Computed values

aluminum arsenide (AlAs), (110) facet, 4.0 Å film by WC (remark: doubtful: it includes the strain energy of another functional's geometry) → surface energy per unit area 0.67 J/m^2
trigonal In3GaTe2Se2 (P3m1), Si_In (next to 1 In and 3 Se), 1 in 12 by LDA → calculated energy gap between occupied and unoccupied states 0.000 eV
In2SeS (P3m1), sheet, 4 layers by PBE+D3(BJ) → harmonic mean of the directional hole effective masses 2.263 m_e
NbPO5 (P4/nmm), neutral O vacancy (next to 1 Nb), 28-atom cell by optB88-vdW → cell spin magnetic moment 2 μB, largest on-site spin moment 1.108 μB
tetragonal tin fluoride (SnF4) (I4/mmm), 2D sheet, 1 layer by r2SCAN+D3(BJ) → cleavage energy Ecl 0.45 J/m^2
monoclinic tin platinum telluride (SnPtTe4) (P2/m), V_Sn⁰, 24-atom cell by PBE+D3(BJ) → near-Fermi-level density of states (DOS, window half-width ≈ 0.4 eV) 0.435 states/eV per atom
hexagonal Pd6GeSi2 (P-62m) by optB88-vdW → near-Fermi-level density of states (DOS, window half-width ≈ 0.2 eV) 0.234 states/eV per atom
monoclinic zirconium tin selenide (ZrSnSe4) (P2/m), 2D sheet, 2 layers by LDA → near-Fermi-level density of states (DOS, window half-width ≈ 0.2 eV) 0.241 states/eV per atom
AlSe (P-6m2), S substituting for Se (site 2 of 2), 1 in 16 by MACE-MPA-0+D3(BJ) (machine-learned potential) → substitution energy -0.39 eV
tetragonal V2CrFe intermetallic (P4/mmm) by PBEsol → mean atomic volume 11.7 Å3/atom
tetragonal manganese zinc sulfide (MnZnS2) (P4/mmm) by LDA → B0 89 GPa
hexagonal MoSeTe (P6_3mc), 2D sheet, 3 layers by r2SCAN (remark: doubtful) → electron affinity 5.49 eV
GeCrTe3 (R-3), sheet, 2 layers by LDA → largest on-site spin moment 3.420 μB
orthorhombic Pb3Sn2Se2Te3 (Imm2), (010) facet, 6.3 Å film by HSE06 → calculated Eg (direct) 1.078 eV
monoclinic Ge5SSeTe3 (Cm), (010) facet, 6.2 Å film by SevenNet-l3i5 (machine-learned potential) → surface energy per unit area 0.30 J/m^2
MgCdCl4 (C2/m), sheet, 1 layer by PBE+D3(BJ) → mean nearest-neighbour distance 2.543 Å, thickness excluding van der Waals radii 2.894 Å, a-axis lattice constant 3.721 Å, b 6.494 Å